DFT results

Task: estimate the DD-RSH-CAM result for Hf at the Zn position (Hf_Zn) in magnesium zinc selenide (MgZnSe₂) (P4̄m2) (ordered phase of the alloy).
Answer: upper limit of the stable charge-state range 2 e and lowest stable charge state q -1 e

Task: estimate the TASK on r2SCAN geometries result for the F-43m InSb host with selenium incorporated at 1.56% of the antimony lattice positions (2.3×10²⁰ cm⁻³) (ordered neutral dopants, r2SCAN+rVV10 lattice parameters of the pristine host, spin-orbit coupling neglected) (remark: not checked against measurements).
Answer: no. of mobile electrons per dopant atom 1

Task: estimate the r2SCAN on HSE06 geometries result for the Sc–vacancy complex (Sc_Hf–v_O) in ferroelectric orthorhombic hafnium oxide (charge +2, spin 1/2, on the O site with 3 Hf at a mean 2.10 Å, about C1 symmetry, nucleus: O with 3 Hf at 2.03 to 2.26 Å, 2.54 Å from the atom with the most spin) (remark: the electron may be partly the host's own).
Answer: net spin within the atom's Voronoi cell 0.137 electrons

Q: What does r²SCAN give for an O atom (bonded to 2 Ga and 1 Zn at 1.80 to 2.00 Å) in amorphous Ga-Zn oxide (Ga:Zn = 2:1) (defect-free, quenched sample 3) (remark: such values missed their lab check; a learned potential made the glass)?
A: The ¹⁷O C_Q is 5.96 MHz and the electric field gradient asymmetry parameter is 0.16.

Q: What does r2SCAN+rVV10//rev-vdW-DF2 give for AlI₃* dissociation to AlI₂* and I* on the Al/Ir-terminated IrAl(110) surface at a preadsorbed F coverage of 9.8 nm⁻² (simulation cell of 1.02 nm² in the surface plane) (remark: the same calculation in rev-vdW-DF2 missed its lab check on clean surfaces' barriers; the layer has a lower arrangement that the search missed; the barrier may be too high, as the path starts above the reactants' lowest state; the saddle has no imaginary mode on a rigid slab; the surface itself rearranges; the layer rearranges into a higher form than its reference, and a lower one may exist; the search may have missed a lower arrangement of the layer; may include a further rebuilding of the surface; the clean surface's value is doubtful)?
A: The E_TS(covered) − E_TS(clean), both relative to the gas phase is -0.02 eV.

Q: What does HISS give for V_O + Cl near the Al₂O₃/Al₀.₂₅Ga₀.₇₅N(0001) interface (Ga-face (0001) Al₀.₂₅Ga₀.₇₅N/a-Al₂O₃ interface 1, 0.8 Å into the Al₂O₃) (remark: one site in one model; shallow levels aren't counted)?
A: The sole stable charge state within the Al₀.₂₅Ga₀.₇₅N band gap is 1 e.

Task: estimate the r2SCAN ΔSCF on r2SCAN+rVV10 geometries result for a Ti atom (in F3Ti; bonded to 3 F, and to 2 O of the surface) of the adsorbed product of the step O-H* + TiF4 → O-TiF3* + HF on TiO₂(001) (anatase, hydroxylated, terminal OH at 4.7 nm⁻²) (surface coverage 0.78 nm⁻²) (remark: its lab check passed, but had no case like this; the real surface's full reconstruction is left out; the product may have lower forms; less sure for a transition metal in a compound).
Answer: initial-state component of the Ti 2p3/2 binding energy shift with respect to the substrate line -0.49 eV

Q: What does r2SCAN-D4/SMD//B3LYP-D4 with no outer waters and a literature proton hydration energy give for H⁺ release from aqueous [Fe(CH₃N₅)₂(OH)₂(H₂O)₂]⁺ to form dissolved [Fe(CH₂N₅)(CH₃N₅)(OH)₂(H₂O)₂] (ligand, in any protonation state: 5-aminotetrazolate) (remark: the same calculation in ωB97M-V/SMD missed its lab check; the method's mean absolute error on like measurements is 4.0 log units)?
A: The acid ionization constant (pK_a) at 25 °C is 4.7.

Q: What does rev-vdW-DF2 give for the reaction RuCp2* + H* → Ru(Cp)* + CpH* on Al-terminated RuAl(100) precovered with 16.1 H per nm² (1.61 nm² cell) (remark: this method missed its lab check on clean surfaces' barriers; the layer rearranges into a higher form than its reference, and a lower one may exist; DFT didn't follow the whole path)?
A: The activation energy E_a (reference: reactants adsorbed separately) is 1.58 eV.

Task: estimate the PBE0-D3(BJ) on r2SCAN+rVV10 geometries result for the reaction Si-Si + NH3 → Si-NH2 + H-Si of one molecule with one Si-Si bond in a-SiO_x with x = 1.75 (simulation cell: Si₄₀O₇₀) (one scissile bond of 2.37 Å chosen for a low-energy transition state, 2 O and 2 Si around the attacked Si, 3 O and 1 Si around the leaving Si at 103°, 112° and 117° to the scissile bond) (remark: not checked against measurements; the glass is a bond-switching model).
Answer: insertion energy of the intact molecule from the gas phase to a site beside the bond in the empty glass -0.45 eV

Task: estimate the r²SCAN result for Hf on Zn's site in Zn4SeS3 (P-43m) (an ordered alloy).
Answer: net atomic charge of Hf from Bader analysis, defect charge state +2 2.17 e, net atomic charge of Hf from Bader analysis, defect charge state +1 1.86 e and net atomic charge of Hf from Bader analysis, defect charge state 0 1.95 e

Task: estimate the r²SCAN result for the F-43m SiGe host with nitrogen incorporated at 0.926% of the germanium lattice positions (2.2×10²⁰ cm⁻³) (neutral dopants periodically arranged in the ordered alloy, cell fixed to the undoped r2SCAN one, site point group 3m, spin-orbit interaction omitted) (remark: not checked against measurements).
Answer: calculated center of gravity of the minority-spin in-gap impurity band relative to the valence-band maximum 0.70 eV, calculated offset from the valence band maximum to the lower edge of the minority-spin in-gap dopant band 0.55 eV, calculated upper edge of the minority-spin impurity band in the gap, measured from the valence band maximum 0.74 eV, electron filling of the in-gap impurity band (minority spin) 0.0 %, N site-projected character of the minority-spin impurity band (IB) within the bandgap 9 % and fraction of the minority-spin in-gap impurity band localized on the nearest neighbors of N 29 %

Task: estimate the ωB97M-V//r2SCAN+rVV10 result for the reaction N2H4(g) → N2H3* + H* (dissociative adsorption; N2H3 goes to the In atom and H to the N atom) at two bonded surface atoms (bare In and bare N) on clean InN(112̄0) surface (1.40 nm² slab cell) (remark: not checked against measurements).
Answer: ΔE_ads before reaction (negative if bound) -1.98 eV and energy of the product relative to the separated reactants -1.36 eV

Task: estimate the rev-vdW-DF2//r2SCAN+rVV10 result for the reaction GaCl(g) → GaCl* (adsorption of a growth species) on clean InP(111)A-2×2 (1.80 nm² cell) (remark: not checked against measurements).
Answer: ΔE_ads (negative when energetically favorable) -1.13 eV

Task: estimate the DD-RSH-CAM + a hydrogenic model with r2SCAN's band mass result for Te at the As position (Te_As) in gallium aluminum arsenide (Ga₇AlAs₈) (F4̄3m) (ordered alloy, 16e, Ga×4 at 2.46 Å on average) (remark: spin-orbit coupling matters here, and is left out; this method missed its lab check).
Answer: (+1/0) CTL above the VBM 1.71 eV and donor ionization energy (+1/0) 0.00 eV

Task: estimate the HSE06 on r2SCAN geometries result for an O atom (neighbours Zn at 2.08 Å (which has 4 O), In at 2.11 Å (4 O), In at 2.11 Å (5 O), In at 2.35 Å (6 O); 1.98 Å from the defect) at an O vacancy (charge +2; the missing O was bonded to 2 In and 2 Zn; nearest metals Zn at 2.1 Å, In at 2.3 Å, In at 2.3 Å, Zn at 2.4 Å and Zn at 3.5 Å) in amorphous phase of In-Ga-Zn-O with 2:1:3 cation stoichiometry (remark: such values missed their lab check; a learned potential made the glass).
Answer: ¹⁷O C_Q 2.37 MHz and electric field gradient asymmetry parameter 0.74

Q: What does r2SCAN+rVV10 give for Gd at the Hf position (Gd_Hf) in 1T-hafnium disulfide?
A: The net atomic charge of Gd from Bader analysis, defect charge state -1 is 1.87 e.

Task: estimate the PBEsol on rescaled r2SCAN geometries result for a free-standing (101) slab, 1.83 nm thick, of titanium trialuminide (I4/mmm) (D0₂₂ structure, 21 atomic layers, Al-terminated on both faces with the cut 0.87 Å above the next Al layer, 300 K, current along [010]) (remark: not checked against measurements).
Answer: Sharvin conductance per unit width with E_F shifted by -0.2 eV 11.7 G₀/nm, Sharvin conductance per unit width with E_F shifted by -0.1 eV 11.0 G₀/nm, Sharvin conductance per unit width with E_F shifted by +0.1 eV 8.92 G₀/nm and Sharvin conductance per unit width with E_F shifted by +0.2 eV 7.82 G₀/nm

Q: What does r²SCAN give for an In atom (neighbours O at 2.13, 2.15, 2.17, 2.19 and 2.46 Å; H at 1.84 Å; nearest metal In at 2.98 Å; 1.84 Å from the defect) at an O vacancy holding one H (charge +1; as H on metal; the missing O was bonded to 3 In and 2 Zn; nearest metals Zn at 1.9 Å, In at 2.1 Å, In at 2.5 Å, In at 2.7 Å and Zn at 2.7 Å) in amorphous In-Zn oxide (In:Zn = 1:2) (remark: not checked against measurements; a learned potential made the glass; without the cell's charged background, about 0.2 eV higher per unit of positive charge; with the core hole its sign may differ)?
A: The initial-state indium 1s core-electron binding energy minus its mean value in the film without defects is -0.07 eV and the initial-state In 1s core-level binding energy shift relative to the same atom in the defect-free structure is 0.30 eV.

Q: What does RPBE on rescaled r2SCAN geometries give for He trapped at a vacancy of Ta in Ta2N (P-31m) (remark: not checked against measurements)?
A: The log10 of the vacancy concentration per host atom required to trap 50% of the He at 100 °C is -50.3, the log10 of the vacancy concentration per host atom required to trap 50% of the He at 400 °C is -27.9 and the log10 of the vacancy concentration per host atom required to trap 50% of the He at 800 °C is -17.4.

Task: estimate the HSE06 ΔSCF on r2SCAN+rVV10 geometries result for a surface N atom (bonded to H and Si, and to Si of the adsorbate; donating an H bond to N; 0.1 Å below the adsorbate-free surface's top heavy atom) beside the adsorbed product of the step N-H* + SiH2Cl2 → N-SiH2Cl* + HCl on Si(100)-(2×1), with one NH2 and one H on each dimer, and every NH2 on the same side of the row (coverage 0.85 per nm²) (remark: its lab check passed, but had no case like this; the product may have lower forms).
Answer: N 1s BE (vs. E_vac of the adsorbate-free surface, one-point calibration to experiment) 402.07 eV

Q: What does RPBE give for Te diffusion within the Σ5 symmetric tilt grain boundary with (310) boundary plane and [001] tilt axis in fcc Rh (remark: the same calculation in r2SCAN missed its lab check)?
A: The E_seg relative to the most stable bulk Rh site (negative = bound) is -0.96 eV.

Task: estimate the HSE06 on r2SCAN+rVV10 geometries result for wurtzite AlN with 8.33% Mg and 8.33% Zr on the cation sublattice (ε = +3% (biaxial), (0001) film, Al₄₀Mg₄Zr₄N₄₈ SQS supercell, collective wurtzite-to-wurtzite inversion via the layered-hexagonal geometry).
Answer: calculated E_g (at the transition state) 2.81 eV

Task: estimate the harmonic transition-state theory on r2SCAN+rVV10//rev-vdW-DF2 result for the elementary step *H₂O₂ → 2 *OH on Ir(111) in the presence of 2.9 preadsorbed PF₃ species per nm² (simulation cell of 1.03 nm² in the surface plane) (remark: the same calculation in rev-vdW-DF2 missed its lab check on clean surfaces' barriers).
Answer: log₁₀ of the forward rate constant k_f (s⁻¹) at 200 °C 11.8, log₁₀ of the forward rate constant k_f (s⁻¹) at 300 °C 12.0, log₁₀ of the forward rate constant k_f (s⁻¹) at 400 °C 12.2 and log10 of the site-normalized backward rate constant in s⁻¹ at unit coverages, 300 °C -9.7

Task: estimate the transition-state theory on HSE06-D3(BJ)//r2SCAN+rVV10 result for the reaction GeH4(g) → GeH3* + H* (dissociative adsorption) at the two atoms of one dimer (bare As and bare As) on clean GaAs(001)-c(4×4)β (the dimer is the middle one of its block, 1.28 nm² cell) (remark: r2SCAN+rVV10 missed its lab check on barriers).
Answer: log10 of the reaction rate per free site in s⁻¹ from the gas at 1 Torr and 400 °C -6.7, log10 of the reaction rate per free site in s⁻¹ from the gas at 1 Torr and 550 °C -4.8, log10 of the reaction rate per free site in s⁻¹ from the gas at 1 Torr and 700 °C -3.5, log10 of the surface reaction rate constant in s⁻¹, starting from the adsorbed state, at 400 °C -0.2, log10 of the surface reaction rate constant in s⁻¹, starting from the adsorbed state, at 550 °C 2.0 and log10 of the surface reaction rate constant in s⁻¹, starting from the adsorbed state, at 700 °C 3.5

Task: estimate the r2SCAN + Landauer transport result for the Ti_Si substitutional defect at the (011) twin boundary of MnP-type NiSi (3.01 solute atoms/nm²) (remark: this method missed its lab check on pure metals' clean boundaries; the solute hardly binds there; the solute's site lies off the boundary plane; the solute changed the boundary's structure; may not be converged).
Answer: solute-induced increase in specific grain boundary resistance 0.75 fΩ m², ASR (area-specific resistance) 2.58 fΩ m², mean reflection coefficient for electrons 59.3 % and Landauer conductance per unit cross-sectional area 0.2294 ×10¹⁵ S/m²

Task: estimate the r2SCAN+rVV10 result for Sn_4 cluster on the clean NiAl(110) surface (unreacted with the surface) (remark: this method missed its lab check).
Answer: energy difference between heaped or upright and flat-lying structures (former minus latter) 1.18 eV

Q: What does RPBE on r2SCAN geometries give for Ta on Ir's site in amorphous Ir45Ta55 (mean over sites) (remark: the same calculation in r2SCAN missed its lab check; a learned potential made the glass; some hops end in hardly any well; only 1 site gave a value; sites were chosen for an easy hop of the host's atom)?
A: The difference in vacancy-mediated diffusion activation energy from Ir self-diffusion, taken as barrier difference less vacancy binding energy is -0.33 eV.

Task: estimate the r2SCAN ΔSCF on HSE06 geometries result for a Si atom (bonded to 3 O at 1.61 to 1.65 Å and 1 Si at 2.43 Å; 1.3 Å from the defect's centre; 5.3 Å into the amorphous SiO2 from the other interface) at an O vacancy (charge 0; 5.2 Å into the amorphous SiO2 from the interface) in a stack of SiO2 on Si3N4 (remark: atoms' shifts narrowly missed their lab check; one small model of the interface; the frozen core made Si's shifts 12% too large in test molecules; includes this model's interface dipole).
Answer: Si 2p CLS vs. mean BE inside defect-free a-Si₃N₄ 0.87 eV

Task: estimate the r2SCAN + harmonic transition-state theory result for an N vacancy near the interface of SiO2 on the polar faces of GaN (0.7 Å into the GaN from interface 2, the N face, (000-1), of GaN against SiO2, total charge +2, reaction: H in the N vacancy → the vacancy + H on a nearby anion) (remark: one path at one site in one model; may include a change elsewhere in the stack; only H's modes are counted; no tunnelling; not checked against measurements).
Answer: factor by which the forward reaction is faster with hydrogen than with deuterium at 125 °C 1.8, factor by which the forward reaction is faster with hydrogen than with deuterium at 400 °C 1.5, KIE (k_H/k_D) of the reverse reaction at 125 °C 4.2 and KIE (k_H/k_D) of the reverse reaction at 400 °C 2.5

Q: What does r2SCAN+rVV10 with PBEsol's Born charges and ε∞ give for perovskite SrHfO₃ with 1 Bi_Sr and 1 Na_Sr substitutions in 8 formula units (0 K clamped monodomain response, lowest-energy atomic arrangement found, zero-stress geometry in P1, axes a_pc ≤ b_pc ≤ c_pc) (remark: not checked against measurements; functionals give different space groups; the cell is polar, so this may be a frozen ferroelectric's response; its force constants are noisier than usual)?
A: The polarization change ΔP from 0 to 1 MV/cm along the softer of the ±c directions is 4.36 μC/cm² and the c-axis energy storage density (ESD) at 1 MV/cm for the softer polarity is 2.42 J/cm³.

Task: estimate the transition-state theory on r2SCAN+rVV10 result for the reaction O-H* + CoCp(CO)2 → O-Co(CO)2* + CpH (first ligand exchange) on SiO₂(101) surface (α-cristobalite) bearing 4.9 OH/nm² as single silanols (1.63 nm² slab cell) (remark: this method missed its lab check on barriers; a spin crossing wasn't calculated; the products lie above the transition state).
Answer: log10 of the surface reaction rate constant in s⁻¹, starting from the adsorbed state, at 100 °C -11.9, log10 of the surface reaction rate constant in s⁻¹, starting from the adsorbed state, at 200 °C -6.8, log10 of the surface reaction rate constant in s⁻¹, starting from the adsorbed state, at 300 °C -3.5 and log10 of the surface reaction rate constant in s⁻¹, starting from the adsorbed state, at 400 °C -1.1